DFT results

crystal; symmetry; functional; CBM effective mass [m0]
NaAg₂Cl₃; No. 139; MS1; 0.34